[ωB97X-D3(BJ)] gaseous Zr(SH)⁻, singlet, rearranged, anion of: (sulfanyl)zirconium: Zr-S distance = 2.234 Å